Computed values

Ba3TeS2 (space group Immm)
functional: r2SCAN+rVV10
number of electrons in occupied 3p states per S atom: 5.5
barycentre of the filled part of the S 3p band referenced to the valence band edge E_v: -1.23 eV

Ba2Pt5Si4 (space group C2/m)
functional: r2SCAN meta-GGA
number of electrons in occupied 5p states per Ba atom: 6.0
band center ε_5p − E_F of occupied Ba states: -13.73 eV
number of electrons in occupied 5d states per Pt atom: 9.1
band center ε_5d − E_F of occupied Pt states: -3.70 eV
number of electrons in occupied 3p states per Si atom: 3.0
band center ε_3p − E_F of occupied Si states: -3.99 eV